Crystal, Symmetry, Case, Theory, Remark, Result
Pca2₁ Hf₀.₅Zr₀.₅O₂ with 6.25% Sn on the cation sites, -, "(111) layer strained biaxially by -2%, random alloy modelled by a single Hf₁₅Zr₁₅Sn₂O₆₄ SQS, no domain walls, long axis as 1 and polarization direction as 3, fluorite taken as the nonpolar reference", r²SCAN+rVV10, not checked against measurements, "d33,f (clamped film, out-of-plane) -3.14 pm/V"
reaction IrCl(CO)3* → IrCl(CO)2* + CO* on Si-terminated IrSi(011) (axes b < a < c) precovered with 7.6 I per nm², -, cell cross-section 1.57 nm^2, harmonic transition-state theory on r²SCAN+rVV10//rev-vdW-DF2, "the same calculation in rev-vdW-DF2 missed its lab check on clean surfaces' barriers; no saddle was found on the path; may be too fast, as any rise to the separated fragments isn't counted", "decadic logarithm of the forward rate coefficient in s⁻¹ at 200 °C 7.0; decadic logarithm of the forward rate coefficient in s⁻¹ at 300 °C 8.5; decadic logarithm of the forward rate coefficient in s⁻¹ at 400 °C 9.6; log10 of the reactive uptake coefficient at 300 °C, excluding site blocking by the layer -2.9"
non-crystalline Ga-Zn oxide of metal composition Ga:Zn = 1:1, -, "O atom (bonded to 2 Ga and 2 Zn; to 2 Ga and 1 Zn without the defect; 3.06 Å from the defect) at interstitial H (charge +1; as a hydroxyl; nearest metals Ga at 2.4 Å, Zn at 2.7 Å, Ga at 2.8 Å, Zn at 2.8 Å and Ga at 3.4 Å)", r²SCAN, such values missed their lab check; a learned potential made the glass, electric quadrupole coupling constant C_Q of the O-17 nucleus 2.27 MHz; asymmetry parameter η of the electric field gradient tensor 0.76
α-cristobalite SiO2(101) with 4.9 single silanols per nm², -, "band of the antisymmetric Si-O stretch of O bonded to two Si (one mode per cell) at the reacting site before the step O-SiMe3* + Al2Me6 → O-Al2Me5* + SiMe4 (earlier: SiMe3(NMe2) binds at O-H and loses NMe2 as HNMe2), 1.6 nm² cell", r²SCAN+rVV10, not checked against measurements, IIR per cell (E ⊥ surface) 360 km/mol
reactant-side complex along the gas-phase abstraction path from Ti(CH₃)Cl₃ + SiH₃ to Ti(CH₃)Cl₂ + SiH₃Cl, -, total electron spin 1/2, PW6B95-D3(BJ)//ωB97X-D3(BJ), not checked against measurements, enthalpy change from the free reactants at 298 K -22.5 kJ/mol
wurtzite ZnO, P63mc, "Ag on Zn's site next to Na on Zn's site, charge 0, spin 1, about Cs symmetry, nucleus: Ag with 4 O at 2.06 to 2.13 Å, part of the defect and with the most spin", PBEsol on HSE06 geometries, -, N↑ − N↓ in the atom's Voronoi cell 0.502 electrons
m-hafnium(IV) oxide, -, "Ta-Sn pair (TaHf–SnHf), lowest-energy configuration for each charge state", DD-r²SCAN, its two charges lie on unlike sites or axes; not checked against measurements, "E(−/+) - E_VBM 4.96 eV; d(ET − EV)/dp, +1/-1 level 49 meV/GPa; ∂(E_CBM − ε(+1/-1))/∂P -41 meV/GPa"
O diffusion into the Ru(101̄1) surface, -, "3 O adatoms per cell (4.5 per nm²), the least tightly bound one going from its lowest-energy absorbed state up to 2.15 Å deep to the lowest-energy one 2.15–4.3 Å deep, the rest staying on the surface", r²SCAN+rVV10 on rescaled rev-vdW-DF2 geometries, not checked against measurements, ZPE-uncorrected overall barrier 2.78 eV